Task: estimate the PBEsol result for the loosely packed step along the [1-100] direction on the (0001) facet of titanium (P6_3/mmc) (no reconstruction, monolayer-high) (remark: not checked against measurements; fitted to a few narrow terraces).
Answer: prefactor A of the repulsive energy per unit length A/w² between steps a distance w apart 333 meV Å

Task: estimate the DD-PBE0 on r²SCAN+rVV10 geometries result for (La, Sc) co-substituted perovskite BaTiO3 (1 La on Ba sites and 1 Sc on Ti sites per 8 formula units) (single SQS, zero stress, space group R3m) (remark: not checked against measurements).
Answer: theoretical E_gap 3.90 eV

Q: What does LDA give for wz-Zn0.67Mg0.33O with a cation-site Be concentration of 4.17% (cell and ions relaxed to zero stress, single Zn30Mg16Be2O48 SQS cell) (remark: not checked against measurements)?
A: The κ⊥ (static, perpendicular to c, fixed strain) is 7.57 and the ε33^S (static) is 8.45.

Task: estimate the HSE06 on r²SCAN geometries result for an O atom (bonded to 1 In and 2 Ga; to 1 In and 3 Ga without the defect; 2.11 Å from the defect) at an O vacancy (charge 0; the missing O was bonded to 3 Ga; nearest metals Ga at 1.6 Å, Ga at 2.0 Å, Ga at 2.1 Å, In at 3.3 Å and Ga at 3.4 Å) in amorphous In-Ga oxide (In:Ga = 1:2) (remark: such values missed their lab check; a learned potential made the glass; includes a lasting rearrangement of the glass).
Answer: C_Q(¹⁷O) 2.63 MHz